DFT results

Within GAM, rhombohedral strontium nickel oxide (Sr₃NiO₄) (R3̄c) is found to have a highest spin magnetic moment among all atomic sites of 1.269 Bohr magnetons.
Within B1WC, orthorhombic NiO₃Se (Pnma) (-4.5% biaxial strain in the (001) plane) (remark: not the ground state) is found to have a highest spin magnetic moment among all atomic sites of 1.689 Bohr magnetons. Experimentally, unstrained NiO3Se (perovskite, Pnma) has an ordered moment of 2.11 μB (for Ni, 2.3 K, neutron powder diffraction).
CrPd6Zn (P4/mmm) (spins parallel) was studied in PBEsol, where its highest spin magnetic moment among all atomic sites equals 2.392 Bohr magnetons, its electronic density of states near the Fermi level (within about 0.4 eV) equals 1.049 states/eV per atom and its spin polarization around the Fermi energy equals 30.93 %.
Within optB88-vdW+U, monoclinic C₁₂H₂₄MnN₆O₂S₄ (P2₁/c) (at 2 GPa) is found to have a highest spin magnetic moment among all atomic sites of 4.569 Bohr magnetons.